| formula | method | result |
|---|---|---|
| orthorhombic Hf3AlN (021)/tetragonal BaS3 (100) interface, lattice match 2 | r2SCAN+rVV10 | closest atomic contact across the interface 2.22 Å; interface dipole barrier -0.744 eV |
| fcc Al (111)/orthorhombic Al4CO4 (110) interface | r2SCAN+rVV10 | closest atomic contact across the interface 1.79 Å; interface dipole barrier 0.248 eV |
| fcc Ag (100)/rhombohedral NaTlO2 (10-14) interface | r2SCAN+rVV10 | closest atomic contact across the interface 2.39 Å; interface dipole barrier 0.321 eV |
| Fm-3m Ag(110) on P21/m TiS3(001) | r2SCAN+rVV10 | closest atomic contact across the interface 2.57 Å; interface dipole barrier -0.760 eV |
| cubic Cu3Au (110)/cubic GaN (110) interface | r2SCAN+rVV10 | closest atomic contact across the interface 1.97 Å; interface dipole barrier -0.252 eV |
| cubic YIr2 (110)/tetragonal InGaSb2 (100) [zincblende (110)] interface | r2SCAN+rVV10 | closest atomic contact across the interface 2.52 Å; interface dipole barrier -0.0938 eV |
| bcc Ta (111)/tetragonal AlGaAs2 (100) [zincblende (110)] interface, lattice match 4 | r2SCAN+rVV10 | closest atomic contact across the interface 2.51 Å; interface dipole barrier -0.862 eV |
| cubic Co2MnGa (111)/hexagonal Ti2AlC (0001) interface | r2SCAN+rVV10 | closest atomic contact across the interface 2.40 Å |
| fcc Al (100)/orthorhombic Sr3Sn2O7 (100) interface | r2SCAN+rVV10 | closest atomic contact across the interface 1.85 Å; interface dipole barrier 3.39 eV |
| monoclinic HfTe3 (001)/cubic AlAs (110) interface | r2SCAN+rVV10 | closest atomic contact across the interface 3.10 Å; interface dipole barrier -0.621 eV |
| rock-salt PaAs (100)/SnSe (010) (Cmcm) interface | r2SCAN+rVV10 | closest atomic contact across the interface 2.82 Å; interface dipole barrier -0.409 eV |
| cubic ScAl3 (110)/tetragonal MgH2 (110) interface, lattice match 4 | r2SCAN+rVV10 | closest atomic contact across the interface 1.95 Å; interface dipole barrier 0.414 eV |